- gaseous SbMe2(NHtBu), name: (tert-butylamido)dimethylantimony: ωB97M-V//ωB97X-D3(BJ) ΔE_relax (cation, neutral geometry → cation geometry) -0.79 eV
- gaseous VPhCl3, name: trichloro(phenyl)vanadium: ωB97M-V//ωB97X-D3(BJ) ΔE_relax (cation, neutral geometry → cation geometry) -0.26 eV, E(anion, optimized) − E(anion, neutral geometry) -0.45 eV